Calculated properties

Crystal; System; Theory; Remark; Reaction enthalpy at 298 K [eV]
the reaction Cu(hfac)(vtms)(g) + Al(CH3)3(g) → Cu(s) + Al(hfac)(CH3)2(g) + vtms(g) + CH3(g); hfac: hexafluoroacetylacetonate, vtms: vinyltrimethylsilane, SiC5H12; CCSD(T) with measured sublimation enthalpies; -; 0.03
reaction Co(acac)2(g) + 1/2 chd(g) → Co(s) + 9/2 C2H4(g) + 4 CO(g); acac: acetylacetonate, chd: 1,3-cyclohexadiene; ωB97M(2) with measured sublimation enthalpies; the same calculation in ωB97M-V missed its lab check; 5.38
reaction Ni(dmap)2(g) + 2 Al(C2H5)3(g) → Ni(s) + 2 Al(C2H5)2(dmap)(g) + 2 C2H4(g) + H2(g); dmap: 1-dimethylamino-2-propoxide; ωB97M(2) with measured sublimation enthalpies; the same calculation in ωB97M-V missed its lab check; -1.89
the reaction Ti(C6H6)2(g) + 3/2 SiH3Cl(g) → TiSi(s) + 2 C6H6(g) + 1/2 SiHCl3(g) + 2 H2(g); -; CCSD(T) with measured sublimation enthalpies and rev-vdW-DF2's formation energy of the solid; -; -1.71
reaction MoF6(g) + 14 SiHCl3(g) → MoSi2(s) + 21/2 SiCl4(g) + 3/2 SiF4(g) + 7 H2(g); -; CCSD(T) with measured sublimation enthalpies and rev-vdW-DF2's formation energy of the solid; -; -10.72
reaction 1/3 Ru3(CO)12(g) + Al(CH3)3(g) → RuAl(s) + 3/2 C2H6(g) + 4 CO(g); -; ωB97M(2) with measured sublimation enthalpies and rev-vdW-DF2's formation energy of the solid; the same calculation in ωB97M-V missed its lab check; 0.54
net reaction W(C6H6)2(gas) + 18 CH3CH(CH3)OH(gas) → W(solid) + 18 CH3C(CH3)O(gas) + 12 CH4(gas); -; ωB97M(2) with measured sublimation enthalpies; the same calculation in ωB97M-V missed its lab check; -2.27
reaction 5 Mo(C6H6)2(g) + 3 SiHCl3(g) + 3 H2(g) → Mo5Si3(s) + 10 C6H6(g) + 9 HCl(g); -; CCSD(T) with measured sublimation enthalpies and rev-vdW-DF2's formation energy of the solid; -; -4.93
the reaction Ir(cod)Cp(g) + 67/2 H2O2(g) → Ir(s) + 12 CO2(g) + CO(g) + 42 H2O(g); cod: 1,5-cyclooctadiene; ωB97M-V with measured sublimation enthalpies; this method missed its lab check; -108.88
reaction 2 NiCp(NO)(g) + 3 Al(CH3)3(g) → Ni2Al3(s) + 2 CpH(g) + HCN(g) + 2 CO(g) + 1/2 N2(g) + 6 CH4(g); -; ωB97M-V with measured sublimation enthalpies and rev-vdW-DF2's formation energy of the solid; this method missed its lab check; -9.39
reaction Ru(acac)3(g) + 2 CH3OH(g) → Ru(s) + Hacac(g) + 9/2 CH3CHO(g) + 3/2 CH2CO(g); Hacac: acetylacetone (enol), acac: acetylacetonate; ωB97M-V with measured sublimation enthalpies; this method missed its lab check; 2.38
net deposition reaction ScI3 (g) + 5⁄6 Si3H8 (g) -> ScSi (s) + 3⁄2 SiI2 (g) + 10⁄3 H2 (g); -; ωB97M-V with measured sublimation enthalpies and rev-vdW-DF2's formation energy of the solid; this method missed its lab check; 1.74
reaction MoH2Cp2(g) + 10 O2(g) → Mo(s) + 10 CO2(g) + 6 H2(g); -; ωB97M(2) with measured sublimation enthalpies; the same calculation in ωB97M-V missed its lab check; -42.60